Calculated properties

MnBi(11-20) slab (P63/mmc), 8.4 Å film by DFT (PBEsol) => mean distance to the nearest neighbour 2.784 Å, distance between the film's outermost nuclei 6.516 Å, shortest distance between two atoms 2.783 Å
CaBi2(001) slab (Cmcm), 11.3 Å film by PBE+D3(BJ) (remark: doubtful: it includes the strain energy of another functional's geometry) => surface energy 0.81 J/m2
Mo2S3Te (Cm), sheet, 2 layers by HSE06@PBE (remark: doubtful) => electron affinity 5.01 eV
VSi2, (0001) film, about 8 Å thick by DFT (r2SCAN) => magnetic moment 0.29 μB/atom
Al8P7As (R3m), neutral Al vacancy (site 5 of 8), 48-atom cell by B3LYP (remark: doubtful: the moment doesn't fit the electron count, so bands are partly filled on this k-mesh) => calculated widest gap near the Fermi level 1.345 eV, calculated gap between filled and empty levels 0.000 eV, net spin moment of the cell 2 μB, largest spin moment on one atom 0.298 μB
BaSeS3(100) slab (P21/m), 16.3 Å film by DFT (PBEsol) => electron affinity 3.71 eV
W2MoS3Se3, phosphorus-for-selenium substitution (site 3 of 3) in a sheet, 11.1% P by DFT-LDA (remark: doubtful) => work function 5.65 eV
rhombohedral BiFeO3 (R3c) by DFT (PBE) (remark: not the ground state; doubtful) => density 8.096 g/cm³, lattice constant a 5.619 Å, lattice constant c 14.08 Å, mean distance from Fe to its 6 nearest neighbours 2.058 Å [lab value: density 8.33 g/cm³ (rhombohedral R3c, powder, X-ray density, XRD Rietveld), a = 5.579, c = 13.869 Å (rhombohedrally distorted perovskite, ceramic, 298 K)]
InGa2AlO6 (Cm) by MACE-MPA-0 (machine-learned potential) => volume 11.4 Å³/atom
wurtzite AlP (P63mc), (10-10) surface, 6.7 Å film by DFT (r2SCAN) => mean distance to the nearest neighbour 2.294 Å, distance between the film's outermost nuclei 4.820 Å, shortest distance between two atoms 2.251 Å
Ga4SeS3, isolated sheet by WC (remark: doubtful) => ionization potential 6.00 eV
SiC2 (P-3m1) by DFT (r2SCAN) => calculated band gap 0.33 eV
InGaAlAs3, (010) film, about 10 Å thick ({100} on the underlying tetragonal axes), with P for the outermost As by DFT (PBE) => mean distance to the nearest neighbour 2.462 Å, height between the outermost atoms 8.687 Å, distance from a replaced site to the nearest atom of the rest of the film 2.376 Å
Pb4SnSe5(110) slab (I4/mmm), 9.1 Å film by PET-OMat-S (machine-learned potential) => surface energy 0.20 J/m2
alpha-PbO by rev-vdW-DF2 => lattice constant a 4.032 Å, lattice constant c 5.040 Å, density 9.045 g/cm³, mean distance to the nearest neighbour 2.341 Å, mean spacing of the layers 5.040 Å [lab value: a = 3.98, c = 5.02 Å (tetragonal), density 9.3 g/cm³ (litharge (tetragonal))]
CoCu(11-20) slab (P-6m2), 9.9 Å film by PET-OMat-S (machine-learned potential) => surface energy 1.96 J/m2